Simulation summary

Compound  System  Functional  Remark  Interlayer binding energy (per interface) [meV/Å²]
AbA/CaC/BcB/CaC/AbA/BcB stacking of 6-layer MoS2  stacking sequence read from the bottom up, capital letters denote anions  rev-vdW-DF2  not checked against measurements; this method probably binds layers somewhat too strongly  22.66